First-principles data

Formula  Space group  System  Theory  Result
Nb2WVS8  Pmm2, no. 25  -  LDA  DOS within ~0.4 eV of EF 0.625 states/eV per atom; largest atomic spin magnetic moment 0.000 Bohr magnetons
Rh3Ni3Ru2Al8  P4/mmm, no. 123  P4/mmm order with 83% unlike pairs  MN15-L  DOS within ~0.4 eV of EF 0.348 states/eV per atom
NbS2  P-6m2, no. 187  -  mBEEF  DOS within ~0.4 eV of EF 0.689 states/eV per atom
BaPb3  R-3m  +0.8% biaxial strain in the (0001) plane  r2SCAN  DOS within ~0.4 eV of EF 0.475 states/eV per atom; strain energy per atom 0.630 meV/atom; mean biaxial stress (tension positive) 0.485 GPa
Li2TaO3  C2/m, no. 12  Immm order  HSE06  DOS within ~0.4 eV of EF 0.133 states/eV per atom
Co12Ag3Pd  P-6m2  -  r2SCAN  DOS within ~0.4 eV of EF 0.793 states/eV per atom; DOS spin polarization near EF -66.07 %; largest atomic spin magnetic moment 1.940 Bohr magnetons
W2TiMoTe8  P3m1, no. 156  -0.8% uniaxial strain along [1-100]  mBEEF  DOS within ~0.4 eV of EF 0.269 states/eV per atom
NbW3S3Se5  P3m1, no. 156  -  rev-vdW-DF2  DOS within ~0.4 eV of EF 0.268 states/eV per atom
ScTiPbN  P6_3mc, no. 186  -  TM  DOS within ~0.4 eV of EF 0.551 states/eV per atom
NbPt3S3Se5  P3m1, no. 156  +0.75% uniaxial strain along [0001]  r2SCAN+D3(BJ)  DOS within ~0.4 eV of EF 0.292 states/eV per atom; strain energy per atom 0.078 meV/atom; stress along the uniaxial loading direction (positive for tension) 0.183 GPa
Ir6Al5Si  Cmmm, no. 65  -  TM  DOS within ~0.4 eV of EF 0.472 states/eV per atom
TaW3SSe7  P3m1, no. 156  -1.5% uniaxial strain along [11-20]  r2SCAN+rVV10  DOS within ~0.4 eV of EF 0.200 states/eV per atom
Ca3Cu2O4Cl2  I4/mmm  +2% biaxial strain in the (100) plane  PBEsol  DOS within ~0.4 eV of EF 0.150 states/eV per atom; strain energy per atom 3.921 meV/atom; mean biaxial stress (tension positive) 2.373 GPa
güggenite (MgCu2O3)  -  +4.5% shear strain between [100] and [001]  LDA  DOS within ~0.4 eV of EF 0.360 states/eV per atom
Ba6MgZn2In3  Immm, no. 71  -  HSE06  DOS within ~0.4 eV of EF 0.675 states/eV per atom
RuBi2O6  C2/m, no. 12  +1.6% biaxial strain in the (100) plane  mTASK  DOS within ~0.4 eV of EF 0.250 states/eV per atom